Calculated properties

Compound; Case; Method; Remark; Mean O 1s binding energy shift in the initial-state approximation, relative to the same atoms without the defect [eV]
amorphous InGaZnO4 quenched at 270 K/ps; "20 non-hydroxyl O atoms (those within 4 Å of the defect) at an O vacancy holding two H (charge +2; as one H on metal and a hydroxyl; the missing O was bonded to 1 In, 1 Ga and 2 Zn; nearest metals Ga at 1.8 Å, In at 2.1 Å, Zn at 2.4 Å, Zn at 2.5 Å and In at 3.5 Å)"; r2SCAN; "not checked against measurements; a learned potential made the glass; without the cell's charged background, about 0.2 eV higher per unit of positive charge"; 0.20